Simulation summary

WMo2 (001) (Fmmm), thickness t = 20.2 Å by GGA-PBE -> mean distance to the closest neighbouring atom 2.711 Å, geometric slab thickness excluding atomic radii 17.78 Å, smallest interatomic separation 2.670 Å
RuSe2 (Pa-3), (001) surface, 8.9 Å film by HSE06@PBE -> computed band gap 1.37 eV; vs experimental value: bulk RuSe2 (Pa-3): band gap 0.9 eV